Calculated properties

As1 Sc3 [Pnma, No. 62]; r2SCAN; ε_2^inter(3 eV) 7.9; ε_2^inter(5 eV) 8.6
Ag1 In2 Mg6 [C2/m, No. 12]; r2SCAN; ε_2^inter(0.5 eV) 107; ε_2^inter(0.75 eV) 80; ε_2^inter(1 eV) 52; ε_2^inter(1.25 eV) 39; ε_2^inter(1.5 eV) 31; ε_2^inter(2 eV) 17
Ge1 N2 Zr3 [P63/mmc, No. 194]; r2SCAN; ε_2^inter(3 eV) 8.8; ε_2^inter(5 eV) 5.1
C1 Ge3 Nb5 [P63/mcm, No. 193]; r2SCAN; ε_2^inter(0.5 eV) 78; ε_2^inter(0.75 eV) 55; ε_2^inter(1 eV) 43; ε_2^inter(1.25 eV) 35; ε_2^inter(1.5 eV) 29; ε_2^inter(2 eV) 23